compound & symmetry & theory & rigidity modulus [GPa] & Young's modulus [GPa] & measured \\
\hline
monoclinic MgMnMo$_2$O$_8$ & C2/m & r2SCAN+U & 38 & 95 & - \\
orthorhombic Cu$_3$BS$_3$ & Pnma & r2SCAN+rVV10 & 29 & 79 & - \\
In & Cmce & r2SCAN+rVV10 & 22 & 56 & In (A6, I4/mmm): shear modulus = 3.68 GPa; In (tetragonal, I4/mmm): Young's modulus = 10.5 GPa \\
cubic V$_2$SiO$_4$ & Fd$\bar{3}$m & r2SCAN+U & 109 & 278 & - \\
orthorhombic Ti$_3$InGaB$_4$ & Pmn2$_1$ & GGA-PBEsol & 87 & 221 & - \\
trigonal Cs$_3$Sc$_7$S$_{12}$ & P31m & r2SCAN+rVV10 & 36 & 89 & - \\
tetragonal MgRu & P4/nmm & r²SCAN & 66 & 159 & - \\
K5Ti3ON5 & C2 & r²SCAN & 19 & 49 & - \\